Calculated properties

When Sn2Sb2Te5 [P-3m1] is calculated with r2SCAN+rVV10 with independent particles and r2SCAN+rVV10's gap, the IPA optical dielectric constant is 48.73 and the polarization anisotropy of the absorption onset is 0.07 eV. When AlCdSbSe [#31] is calculated with r2SCAN+rVV10, the ΔEf is -0.5 eV atom⁻¹.